DFT results

| Crystal | Symmetry | Case | Theory | Remark | Result |
|---|---|---|---|---|---|
| MoSi2 | I4/mmm | free-standing 0.68 nm thick (110) film, 3 atomic layers, with 5.6 H atoms/nm² adsorbed in an ordered layer on the top face, 300 K, current along [1-1-1] | PBEsol on rescaled r²SCAN geometries | not checked against measurements | width-normalised Sharvin conductance GSh/W 3.66 G₀/nm; ballistic conductance per unit cross-sectional area 0.419 ×10¹⁵ S/m²; ballistic conductance per unit area relative to bulk 2.69; σ/σ_bulk in the constant relaxation time approximation with τ = τ_bulk 1.67; ballistic conductance normalized to the clean-film value in the same crystallographic direction 0.683 |
| N2H4 on F-terminated monoclinic HfO2(-111), 18.3 F per nm² | - | molecular adsorbate, areal density 0.76 nm⁻² | RPBE-D3//r²SCAN+rVV10 | not checked against measurements; the surface is metastable, as it has a lower form; a bond of the surface opens | adsorbate binding energy Eb (more negative = stronger binding) -1.30 eV |
| wurtzite GaN | - | fluorine interstitial next to a hydrogen interstitial, charge +1, spin 1/2, about C1 symmetry, nucleus: F with 2 Ga at 1.88 to 1.91 Å and 1 N at 2.07 Å, part of the defect, 2.07 Å from the atom with the most spin | PBEsol on HSE06 geometries | a lower, rearranged state exists | spin-up minus spin-down electron count in the atom's Voronoi cell 0.106 electrons |
| N on O's site in amorphous In-Zn oxide (In:Zn = 2:1) | - | at an O site originally bonded to In at 2.05 Å, In at 2.10 Å, In at 2.20 Å, In at 2.34 Å | HISS | a learned potential made the glass; not checked against measurements, and a related check on crystals missed; one site in one model | (-/+) CTL below the CBM 0.07 eV; (-/+) CTL above the VBM 2.70 eV |
| the gas-phase dissociation Ru(OH)4 → Ru(OH)3 + OH | - | - | PBE0-D3(BJ)//ωB97X-D3(BJ) | not checked against measurements | bond strength (BDE, 0 K) 2.78 eV |
| gas-phase dissociation SiEt2Cl → SiEt2 + Cl | - | - | PBE0-D3(BJ)//ωB97X-D3(BJ) | not checked against measurements | bond strength (BDE, 0 K) 3.99 eV |
| Ta(HN(CH3)2)(N(CH3)2)(NH2) adsorbed on N-terminated ε-TaN(10-11) | - | - | rev-vdW-DF2 | this method missed its lab check | ΔE_form (ref. Ta(s), CH4(g), NH3(g), H2(g)) -0.11 eV |
| densified amorphous SiO2 | - | one NH3 molecule, at one cell's bottleneck, in a ring of 11 Si and 11 O atoms, centred 2.13 Å from the nearest atom of the undisturbed glass, closest contact H to O 1.93 Å | transition-state theory on r²SCAN+rVV10 | not checked against measurements; the glass is a bond-switching model; may hold only below about 10^5 Pa; a lower path may be missing; uncertain by an order of magnitude or more; a real film may be far more permeable | cell-specific log10 permeability (mol/(m s Pa), dilute gas, T = 25 °C) -29.0 |
| gaseous B(NH2)⁺ | - | doublet, cation of: amidoboron | ωB97X-D3(BJ) | - | distance between B and N 1.318 Å |
| ZnMe2 adsorbed on β-Si3N4(0001) with 6.0 NH2 and 6.0 NH per nm² | - | molecular adsorbate, areal density 0.67 nm⁻² | r²SCAN+rVV10 | - | shortest Zn(adsorbate)-N(surface) bond length 2.20 Å; largest change in Zn-C bond length on adsorption 0.051 Å |
| hydrogenated amorphous SiCN with 39 atomic percent hydrogen (simulated as Si36N22C28H54) | - | reaction Si-H + NH3 → Si-NH2 + H2 of one molecule with one Si-H bond, at one 1.5 Å Si–H bond selected for a low transition-state energy, attacked Si coordinated by 2 H, 1 N and 1 C, leaving H by 1 Si | PBE0-D3(BJ) on r²SCAN+rVV10 geometries | not checked against measurements; the glass is a bond-switching model | E(pre-reaction complex) − E(empty glass) − E(free molecule) -0.38 eV |
| gaseous CH3C(CH3)O | - | 10 Pa diluted in 100 Pa N2 | unimolecular rate theory on r²SCAN-D4//PBE0-D3(BJ) | the same calculation in ωB97M-V missed its lab check on main-group rates; faster routes may be missing | log10(k_max / s⁻¹) for total one-step unimolecular decomposition at 100 °C, with k_max an upper bound -26.8; log10(k_max / s⁻¹) for total one-step unimolecular decomposition at 200 °C, with k_max an upper bound -17.2; log10(k_max / s⁻¹) for total one-step unimolecular decomposition at 300 °C, with k_max an upper bound -11.0; log10(k_max / s⁻¹) for total one-step unimolecular decomposition at 400 °C, with k_max an upper bound -6.8; minimum possible temperature for the overall single-step unimolecular decomposition rate to reach 0.01 s⁻¹ 580 °C |
| gaseous MoCp2Me⁺ | - | triplet, cation of: bis(cyclopentadienyl)(methyl)molybdenum | B2GP-PLYP-D3(BJ)//ωB97X-D3(BJ) | a ground state's spin is unsure | relative electronic energy of the singlet (triplet = 0) -0.06 eV |
| gas-phase dissociative electron attachment e⁻ + Rh(EtCp)(CO)2 → Rh(CO)2⁻ + EtCp | - | - | B2GP-PLYP-D3(BJ)//ωB97X-D3(BJ) | not checked against measurements | thermodynamic threshold energy at 0 K 1.60 eV |
| reaction Ta((CH3)3CN)(N(CH3)2)2* → Ta((CH3)3CN)(N(CH3)2)* + N(CH3)2* on Al-terminated Al3Ta(110) | - | - | rev-vdW-DF2 | - | transition-state Ta–N bond length for the bond being broken 3.29 Å; imaginary frequency of the transition state (magnitude, rigid slab) 90 1/cm; net atomic Bader charges summed over the adsorbate in the transition state -2.04 e; ZPE correction to Ea,fwd -0.05 eV |
| SiH2(NHtBu)2 adsorbed on fluorinated wurtzite ZnO(10-10), with 11.9 F per nm² | - | coverage 0.50 per nm², intact | r²SCAN+rVV10 | not checked against measurements; the surface is metastable, as it has a lower form; a bond of the surface opens | adsorbate binding energy Eb (more negative = stronger binding) -1.78 eV |
| beryllium–argon neutral-atom pair in isolation | - | lowest state found, referenced to the free atoms | scalar-relativistic Hartree-Fock | not checked against measurements | pair potential V(r) at r = 0.3 Å 812.6 eV; pair potential V(r) at r = 0.35 Å 571.2 eV; pair potential V(r) at r = 0.4 Å 412.2 eV; pair potential V(r) at r = 0.45 Å 305.7 eV; pair potential V(r) at r = 0.5 Å 233.3 eV; pair potential V(r) at r = 0.6 Å 147.2 eV |
| gas-phase reaction CH3CH(CH3)NCHCHNC(CH2)CH3 → CH3CHNCHCHNC(CH2)CH3 + CH3 | - | - | a collision-limit estimate on r²SCAN-D4//PBE0-D3(BJ) with Lindemann falloff | not checked against measurements | decadic logarithm of the maximum rate coefficient in s⁻¹ at 300 °C in 100 Pa of N2 -3.3 |
| first transition state in the aqueous cleavage of the Si-C bond of SiF3-CH3 (a cluster model of a low-k organosilicate) by HF2⁻ | - | 3 further explicit waters, etchant at 1 mol/L, associative path; at this point: Si-F forms | ωB97M-V/SMD//B3LYP-D4 | - | Wiberg bond index (WBI) for the Si-C bond to the departing group 0.84; intrinsic atomic orbital (IAO) charge on the Si center 1.98 e; IAO charge on the leaving C -0.94 e; Wiberg index for the partially formed Si-F bond 0.17 |
| ionizing electron collision that splits a free LuF molecule to give F + Lu⁺ + 2e | - | - | r²SCAN-D4//ωB97X-D3(BJ) | not checked against measurements | thermodynamic threshold energy at 0 K 13.10 eV |
| H(ads) on the Nb (110) facet | - | hydrogen in the energetically favored site, area density 1.6 nm⁻² | RPBE on rescaled rev-vdW-DF2 geometries | the same calculation in rev-vdW-DF2 missed its lab check on pure metals | H binding energy on the surface relative to half a gas-phase H2 molecule (negative if exothermic) -0.80 eV |
| Ca-doped tetragonal (P42/nmc) Hf0.5Zr0.5O2 with Ca on 3.12% of cation sites and compensating vacancies on 1.56% of O sites | - | polar-phase (111) in-plane lattice, ε∥ = -3%, this phase in its lowest-energy epitaxial orientation, single quasirandom Zr16Hf15CaO63 supercell | r²SCAN+rVV10 | the tetragonal cell is distorted, and is tetragonal only on average | mean Bader charge on Ca atoms 1.58 e; mean Bader charge on Hf atoms 2.71 e; mean Bader charge on Zr atoms 2.68 e; mean Bader charge on O atoms -1.35 e |
| gas-phase dissociative ionization e⁻ + SeH(iPr) → Se(iPr) + H⁺ + 2 e⁻ | - | - | CCSD(T)//ωB97X-D3(BJ) | not checked against measurements | thermodynamic threshold energy at 0 K 16.83 eV |
| appearance of I⁺ from gaseous NiI(NH2) under electron impact (co-products: Ni(NH2) + 2 e⁻) | - | - | PBE0-D3(BJ)//ωB97X-D3(BJ) | not checked against measurements; includes a large, rough spin-orbit shift | thermodynamic threshold energy at 0 K 13.47 eV |
| MoF2 adsorbed on O-precovered Mo(110) with 6.2 O atoms per nm² | - | 1.12 nm² surface supercell | r²SCAN+rVV10//rev-vdW-DF2 | the same calculation in rev-vdW-DF2 missed its lab check on clean surfaces; the layer rearranges into a higher form than its reference, and a lower one may exist | formation energy referenced to solid Mo and gas-phase HF and H2 -1.11 eV; ΔE_ads relative to the clean surface (positive = weaker adsorption) 1.02 eV |
| ilmenite-type BaCeO3 | - | stress-free | HSE06 on r²SCAN+rVV10 geometries | not checked against measurements; the ilmenite-type cell's phonons weren't tested | total energy referenced to the perovskite polymorph 257.1 meV per formula unit |
| amorphous Al2O3 with 7.2 OH/nm² | - | reaction [C2H3O2]* + Ru(EtCp)2 → EtCp* + [C2H3O2]Ru(EtCp)* (Ru(EtCp)2 = bis(ethylcyclopentadienyl)ruthenium) at a full inhibitor layer of acetic acid (bound by AcOH + OH* → C2H3O2* + H2O; 5.4 per nm²), 1.11 nm² surface unit cell | ωB97M-V//r²SCAN+rVV10 | not checked against measurements; from a constrained structure, not a true saddle; one patch of a glass that a learned potential made; the reference layer relaxed to a lower form; the slab has a lower form | transition-state energy referenced to the reactants at infinite separation 4.36 eV |
| amorphous In-Ga-Zn oxide (In:Ga:Zn = 1:1:4) | - | O atom (bonded to 1 Ga and 2 Zn; 2.83 Å from the defect) at an O vacancy holding two H (charge 0; as two H on metals; the missing O was bonded to 1 In and 3 Zn; nearest metals Zn at 1.9 Å, Zn at 2.1 Å, Zn at 2.3 Å, In at 2.6 Å and Zn at 3.1 Å) | r2SCAN | not checked against measurements; a learned potential made the glass; with the core hole its sign may differ | O 1s binding energy shift in the initial-state approximation, relative to the O mean in the pristine film 0.49 eV; O 1s binding energy shift in the initial-state approximation, relative to the same atom without the defect 0.17 eV |
| Si-I | - | iron interstitial next to a hydrogen interstitial, charge +1, Cs symmetry, atom: the defect's H, with 2 Si as neighbours | r2SCAN | - | single-atom spring constant k_max along the stiffest direction with all other atoms clamped 7.10 eV/Å²; intermediate principal value of the onsite force-constant tensor Φii (all other atoms clamped) 5.69 eV/Å²; on-site force constant along the softest direction (all other atoms fixed) 0.70 eV/Å²; harmonic zero-point energy difference (H minus D) 55 meV |
| pre-reaction complex of the gas-phase ligand exchange SnCl4 + AlI3 → SnCl3I + AlClI2 | - | singlet spin state | r²SCAN-D4//ωB97X-D3(BJ) | not checked against measurements | ΔH_298 with respect to the isolated reactants -28.0 kJ/mol |
| stack of α-In2Se3-type Ga2Se3 (fourfold side down), α-In2Se3-type Ga2Se3 (fourfold side up) and α-In2Se3-type Ga2Se3 (fourfold side down) (bottom to top) in AbBcA BaCcB CaAbC stacking | - | sites labeled bottom to top, uppercase for anions and lowercase for cations | HSE06 on r²SCAN+rVV10 geometries | not checked against measurements | Ev relative to the top-surface vacuum level (maximum at k = 0.32 × ΓM from Γ) -6.590 eV; fraction of the VBM probability density in layer 1 from the bottom 67 %; fraction of the VBM probability density in layer 2 from the bottom 33 %; fraction of the VBM probability density in layer 3 from the bottom 0.00 %; conduction band minimum at Γ relative to the top vacuum level -4.995 eV; fraction of the CBM state localized on layer 1 from the bottom 15 % |
| amorphous In-Ga-Zn oxide (In:Ga:Zn = 2:2:1) | - | O atom (bonded to 1 In, 1 Ga and 1 Zn at 1.86 to 2.15 Å), defect-free, quenched sample 5 | r²SCAN with semicore states | such values missed their lab check; a learned potential made the glass | ¹⁷O quadrupole coupling constant (C_Q) 5.98 MHz |